Simulation summary

Q: What does r2SCAN+U give for LaFeWO6 in Pc?
A: The cell volume per atom is 12.9 Å3/atom.

Task: estimate the r2SCAN meta-GGA result for YbNi2 in Fd-3m.
Answer: magnetic moment 0.21 Bohr magnetons per atom

Task: estimate the r2SCAN meta-GGA result for Ca2Cu4GaSn3 in P-4m2.
Answer: average Bader charge of Ca 1.41 e, average Bader charge of Cu -0.45 e, average Bader charge of Ga -0.11 e and average Bader charge of Sn -0.31 e

Task: estimate the r2SCAN meta-GGA result for Mg2Rh3In5 in C2/c.
Answer: mean Mg Bader volume 7.1 Å³, mean Rh Bader volume 24.0 Å³ and mean In Bader volume 22.1 Å³